* VAgAu4 (space group Pmmm): r²SCAN states at the Fermi level per eV per atom of its element (V 3d) 1.27, states at the Fermi level per eV per atom of its element (Ag 4d) 0.057, states at the Fermi level per eV per atom of its element (Au 5d) 0.091
* LaCu4Zn8 (space group I4/mmm): r²SCAN interband ε2 (3 eV) 9.6, interband ε2 (5 eV) 6.3
* Mn3Sb(PO4)6 (space group R3): r2SCAN+U sizes of spin moments (with spin-orbit coupling, Mn) 2.57 μB, net spin moment (with spin-orbit coupling) 2.00 μB per formula unit
* Ba2Pd4GaSn3 (space group P-4m2): r²SCAN energy of formation -0.72 eV/atom